Sb4SSe2Te3, Br substituting for Se (6-fold site) in a sheet, 1 in 4 by DFT-LDA (remark: doubtful) -> net μ_spin per cell 0.333 Bohr magnetons, largest atomic spin magnetic moment 0.056 Bohr magnetons
CaBi₂O₆ in Pmn2₁ by mBJ -> hole effective mass (harmonic mean over directions) 3.457 m_0
rhombohedral FeF₃ by DFT (PBEsol) (remark: not the ground state; doubtful) -> largest atomic spin magnetic moment 4.178 Bohr magnetons [measured: ordered moment 4.45 μB (rhombohedral, for Fe, neutron diffraction)]
BiTeCl in P6₃mc, two-dimensional crystal, 3-layer slab by PBE+D3(BJ) (remark: doubtful) -> conduction band minimum below the vacuum level 6.58 eV
(001)-oriented ε-FeSi-type NiSi surface, 8.9 Å thin film by DFT (PBEsol) -> average nearest-neighbor distance 2.309 angstrom, extent of the slab's atomic coordinates along the surface normal 7.635 angstrom, shortest interatomic distance 2.254 angstrom
Bi4Sb2Te9 in C2/m, sheet, 2 layers by PBE+D3(BJ) -> calculated band gap 0.49 eV
(010)-oriented ZrTi₂N₃ surface in Immm, 8.7 Å thin film by DFT (PBEsol) -> surface energy 1.50 J/m²
ScInAl₂O₆ in P3̄m1 by DFT (PBEsol) -> hole effective mass (harmonic mean over directions) 1.574 m_0, G_VRH 97.18 GPa, polycrystalline Young's modulus (Hill) 251.2 GPa, C11 311.6 GPa, C12 150.4 GPa
GaAlN₂ in P3m1, neutral Ga vacancy, 36-atom supercell, referenced to the pure elements by MACE-MPA-0 (machine-learned potential) -> formation energy E_f 6.25 eV
AlCu in P4/mmm by LAK -> mean density of states in a window of roughly ±0.4 eV centred on EF 0.277 states/eV per atom, ħω_p (directional average) 7.465 eV, ab-plane unscreened plasma frequency 6.929 eV, intraband plasma frequency ωp (E ∥ c) 8.434 eV, directionally averaged resistivity–mean free path product 9.562 10⁻¹⁶ Ω m², ρ0λ within the basal plane 10.95 10⁻¹⁶ Ω m²
(100)-oriented InBAlAs₃ surface in Imm2, 7.6 Å thin film by r2SCAN meta-GGA -> conduction band minimum below the vacuum level 4.38 eV
InAs in R3̄m, ε_biaxial = +0.8%, strain plane (111) by LAK (remark: doubtful: the k-mesh, or the interpolation on it, may be too coarse) -> mean density of states in a window of roughly ±0.4 eV centred on EF 0.484 states/eV per atom
YNbO4 in P2/c, (001) surface, 7.9 Å film by DFT-LDA -> IP 7.35 eV
LiBiO₃ in R3̄c by WC -> calculated band gap 0.63 eV [measured: LiBiO3 (Pccn): optical gap 1.8 eV (diffuse reflectance)]
Ni4As3Se5 in R3 by DFT (PBE) -> mean density of states in a window of roughly ±0.4 eV centred on EF 0.535 states/eV per atom
SnGe4 in C2/m, P substituting for Ge (site 1 of 4), 12.5% P by DFT (PBE) -> lattice constant a 13.64 angstrom, lattice constant b 4.368 angstrom, unit-cell parameter c 10.03 angstrom, doped-site bond distance d_avg, averaged over the 4 nearest neighbours 2.472 angstrom, change in cell volume per atom -1.528 %
(101)-oriented L10 NiFe surface, 12.3 Å thin film by DFT-LDA -> mean density of states in a window of roughly ±0.2 eV centred on EF 0.859 states/eV per atom, spin polarization near EF -55.90 %, largest atomic spin magnetic moment 2.784 Bohr magnetons
(010)-oriented Ta₂AsP surface in Imm2, 8.5 Å thin film by SevenNet-l3i5 (machine-learned potential) -> surface energy 2.12 J/m²
TiGeSi in F222, (110) surface, 4.3 Å film by DFT (PBEsol) (remark: doubtful) -> WF 3.97 eV
Nb2As3P in C2/m by DFT (PBE) -> ΔHf -0.58 eV/atom
InTiF₄ in P4̄3m, neutral Ti vacancy, simulation box of 24 atoms by DFT (PBEsol) (remark: doubtful) -> largest atomic spin magnetic moment 0.000 Bohr magnetons
(112̄0)-oriented MgCdTe₂ surface in P3m1, 4.6 Å thin film by DFT-LDA -> calculated band gap 2.69 eV
In4Ga2Se5S in Cm by MACE-MPA-0 (machine-learned potential) (remark: doubtful: it includes the strain energy of another functional's geometry) -> ΔHf -0.52 eV/atom
1T-HfSe₂ in P3̄m1, two-dimensional crystal, 4-layer slab by DFT-LDA -> IP 5.67 eV